{"compound": "Ti₄Ir₇Si₆", "space_group": "#229", "system": "Mg incorporated on the Ti sublattice, 1-in-8 replacement", "method": "HSE", "average DOS within approximately ±0.4 eV of the Fermi level [states/eV per atom]": 0.092}